Simulation summary

Within HSE06 hybrid DFT, BaSrZrO4 (Pnma) is found to have a theoretical minimum vertical gap between the valence and conduction bands of 4.88 eV and a crystallographic density D<sub>x</sub> of 5.61 g/cm^3.

LaBO<sub>3</sub> (Pnma) was studied in HSE06 hybrid DFT, where its theoretical minimum vertical gap between the valence and conduction bands equals 6.72 eV and its theoretical band gap including spin-orbit coupling equals 6.68 eV.

La<sub>2</sub>BeSiO<sub>2</sub> (P6<sub>3</sub>/mmc) was studied in HSE06 hybrid DFT, where its theoretical minimum vertical gap between the valence and conduction bands equals 1.30 eV.

Within HSE06 hybrid DFT, SrSn<sub>3</sub>O<sub>7</sub> (P-1) is found to have a theoretical minimum vertical gap between the valence and conduction bands of 2.60 eV and a theoretical band gap including spin-orbit coupling of 2.39 eV.